| Crystal | Space group | Case | Theory | Result |
|---|---|---|---|---|
| Ag1 Cu1 Mn4 Pt2 | C222 | - | HSE06 | formation energy -0.46 eV per atom |
| Ag9InSn2 | P-6m2 | +3% biaxial strain in the (0001) plane | LDA (VWN) | density of states within about 0.4 eV of the Fermi level 0.323 states/eV per atom |